Computed values

Compound; Case; Method; Remark; E(slab with both reactants co-adsorbed) − E(slab) − ΣE(isolated molecules) [eV]; Reaction energy ΔE at the most favourable site found (isolated reactants to isolated products) [eV]; Reaction energy from separated reactants to adsorbed products [eV]
a-SiO2 with a free-OH surface coverage of 1.4 groups/nm²; etch step (*O)3SiF + HF(g) + NH3(g) → (*O)2SiF2 + *OH + NH3(g) (HF breaking the Si-O back bond, with NH3 as the proton's relay), 1.45 nm² slab cell, reaction at the Si with starting bonds of 1.58 Å to F and 1.62, 1.64 and 1.66 Å to O, of which the 1.66 Å one is cleaved; RPBE//r²SCAN+rVV10; "not checked against measurements; one patch of a glass that a learned potential made; one site of one small amorphous model; the surface is metastable, as it has a lower form"; -0.53; -1.38; -1.47